Simulation summary

| Crystal | System | Method | Remark | Average bond length at the Na sites [Å] | Shortest Na–X bond (X = any bonded atom) [Å] | CN_eff(Na) | Maximum sodium offset with respect to its site in the ideal structure [Å] | Average bond length at the Ta sites [Å] | Shortest Ta–X bond (X = any bonded atom) [Å] |
|---|---|---|---|---|---|---|---|---|---|
| perovskite-structured NaTaO3 | (110)-oriented film under -2% biaxial strain, Pnma phase | r2SCAN+rVV10 | not checked against measurements | 2.451 | 2.283 | 7.2 | 0.22 | 1.973 | 1.958 |